Computed values

[r2SCAN+rVV10] α-cristobalite SiO2(101) with 4.9 single silanols per nm², band of the O-H stretch of hydrogen-bonded OH bonded to Si (one mode per cell) at the reacting site after the step O-H* + Hf(MeCp)2Me(OMe) → O-Hf(MeCp)2Me* + MeOH, 1.6 nm² cell (remark: not checked against measurements; the product may have lower forms): IR intensity per cell with the field normal to the surface = 190 km/mol